* In4NP2As (space group #160), at 2 GPa: PET-MAD-S 1.6 (machine-learned potential) lowest optical phonon at the zone centre (negative if imaginary) 35.41 cm⁻¹
* Cd5Se3Te2 (space group R3m), -0.75% uniaxial strain along [0001]: GGA-PBEsol lowest optical phonon at the zone centre (negative if imaginary) 20.62 cm⁻¹